Simulation summary

Task: estimate the HSE06 on r2SCAN+rVV10 geometries result for Si-doped m-HfO₂ (P21/c), 6.25 cat% Si (lattice-matched to the polar phase's (111) plane under -3% biaxial strain, own minimum-energy orientation, cation disorder from a single Hf₃₀Si₂O₆₄ SQS) (remark: not checked against measurements; the monoclinic phase is strongly distorted).
Answer: calculated E_gap (counting any defect levels) 6.1 eV

Q: What does PBE0-D3(BJ)//ωB97X-D3(BJ) give for the gas-phase ion-pair formation e⁻ + TiH3Cl → TiH3⁺ (rearranged) + Cl⁻ + e⁻ (remark: not checked against measurements)?
A: The thermodynamic threshold (T = 0 K) is 7.92 eV.

Task: estimate the B2GP-PLYP-D3(BJ)//ωB97X-D3(BJ) result for the gas-phase dissociative ionization e⁻ + Ru(CO)3(NCMe) → Ru(CO)3⁺ + MeCN + 2 e⁻ (NCMe: acetonitrile) (remark: not checked against measurements).
Answer: thermodynamic threshold (T = 0 K) 9.38 eV

Task: estimate the optB88-vdW//rev-vdW-DF2 result for the reaction SiBr* + H* → HBr* + Si* on Si-terminated Mo₃Si(110) (remark: not checked against measurements).
Answer: reaction energy for separately adsorbed reactants and products 0.74 eV

Q: What does RPBE//rev-vdW-DF2 give for the reaction HCl* → Cl* + H* on Si-terminated tetragonal MoSi2(112) precovered with 4.8 Si per nm² (1.24 nm² cell)?
A: The ETS − EIS, with the adsorbed reactant as initial state is 0.07 eV, the transition-state level on the energy profile, with the gas-phase reactant as zero is 0.15 eV and the transition-state energy relative to that on the clean surface, both referenced to the gas phase is -0.14 eV.

Task: estimate the RPBE//rev-vdW-DF2 result for Ir(Me-amd)(CO)2 adsorbed on Si-terminated IrSi(011) (axes b < a < c) (Me-amd: N,N'-dimethylacetamidinate) (remark: the same calculation in rev-vdW-DF2 missed its lab check on binding energies).
Answer: Gibbs free energy change on adsorption (harmonic) at 200 °C and 10 Pa 0.29 eV, Gibbs free energy change on adsorption (harmonic) at 300 °C and 10 Pa 0.64 eV and Gibbs free energy change on adsorption (harmonic) at 400 °C and 10 Pa 0.99 eV

Task: estimate the r2SCAN meta-GGA result for an O atom (bonded to 1 In and 2 Ga; 2.98 Å from the defect) at interstitial H (charge -1; as a hydroxyl; nearest metals Zn at 2.3 Å, Ga at 2.4 Å, Ga at 2.4 Å, In at 2.8 Å and In at 2.9 Å) in amorphous indium gallium zinc oxide with an atomic ratio of In:Ga:Zn = 2:2:1 (remark: not checked against measurements; a learned potential made the glass; it may ionize in a larger cell; metals trap two of the electrons, and in HSE06 such forms are almost never as stable as charge +1; without the cell's charged background, about 0.2 eV higher per unit of positive charge; with the core hole its sign may differ).
Answer: initial-state oxygen 1s core-electron binding energy minus its mean value in the film without defects -0.02 eV and O 1s binding energy shift without final-state effects, relative to the same atom in the absence of the defect 0.00 eV

Q: What does r2SCAN meta-GGA give for Y substituting for Ga at the I1 intrinsic stacking fault on (0001) in gallium mononitride (GaN) (space group No. 186) (q = 0)?
A: The Bader charge on Y at the site closest to the fault plane is 1.99 e, the distance between yttrium and its closest atom, for Y on the site nearest the fault plane is 2.177 angstrom, the Bader charge of Y far from the fault is 2.00 e, the Y nearest-neighbour distance far from the fault plane is 2.178 angstrom and the ΔV_rel at a site remote from the fault plane is 11.5 Å³.